* SrNi4O8 [R-3m, #166]: r2SCAN+U distance to the next valence band of its spin 0.13 eV
* BaAmO3 [C2/c, #15]: DFT (r2SCAN) distance to the next valence band of its spin 0.00 eV
* C12H8CoN2O6 [C2/c, #15]: r2SCAN+rVV10 distance to the next valence band of its spin 0.00 eV
* Li3Al2CrO6 [C2/m, #12]: r2SCAN+U distance to the next valence band of its spin 0.13 eV
* FeCr2Se4 [C2/m]: DFT (r2SCAN) distance to the next valence band of its spin 0.03 eV
* Ba2YWO6 [C2/m]: r2SCAN+U distance to the next valence band of its spin 2.29 eV
* RbCeMgBr6 [P-31c]: r2SCAN+U distance to the next valence band of its spin 0.00 eV, distance to the valence top of the other spin 1.45 eV
* BaInOsO6 [P312, #149]: DFT (r2SCAN) distance to the next valence band of its spin 1.37 eV
* K2Fe(PO4)2 [P-3, #147]: r2SCAN+U distance to the next valence band of its spin 0.06 eV
* Cs2KEuF6 [P-1, #2]: DFT (r2SCAN) distance to the next valence band of its spin 0.00 eV, distance to the valence top of the other spin 2.01 eV
* RbFe(SO4)2 [C2/m, #12]: r2SCAN+U distance to the next valence band of its spin 0.07 eV
* CuFeBr2Cl2 [P1]: r2SCAN+U+rVV10 distance to the next valence band of its spin 0.01 eV